First-principles data

- Br2OTl4 [I4/mmm, No. 139]: r²SCAN V/N 34.4 A^3/atom
- BaO3Te [Ama2, No. 40]: r²SCAN, averaged at 300 K mean hole effective mass mh* 1.53 m_0